According to SevenNet-l3i5 (machine-learned potential), barium calcium hafnium oxide (BaCaHf₂O₆) (space group Pm) has an energy of formation of -3.33 eV/atom.
According to MACE-MPA-0 (machine-learned potential), cadmium zinc oxide (CdZnO₂) (space group Cmmm) has an energy of formation of -1.32 eV/atom.